Sr4Fe6TeO16 in Fmm2, No. 42 / PBE+U / a-axis lattice constant 14.16 angstrom / b-axis lattice constant 14.22 angstrom / c-axis length 10.11 angstrom
iron cobalt oxide FeCoO4, isolated sheet, biaxially strained in plane by +2% / LDA / average DOS within approximately ±0.2 eV of the Fermi level 0.793 states/eV per atom / largest on-site spin moment 1.683 μB / mean normal membrane stress (tension positive) 2.725 N/m
InAlNSb in Pmm2, No. 25, with the lattice vectors of GaAlNSb / PBEsol / average DOS within approximately ±0.2 eV of the Fermi level 0.284 states/eV per atom
SnGeSSe in Pm, No. 6, (001) biaxial strain, ε∥ = +3%, ε⊥ = 0 / r²SCAN+rVV10 (remark: doubtful) / CBM effective mass 0.30 m₀